According to r²SCAN, LaAu2Zn2 in Fmmm has a cell volume per atom of 20.9 Å³/atom.

According to GGA-PBEsol, BaPdTe in I4_1md has a cell volume per atom of 28.3 Å³/atom.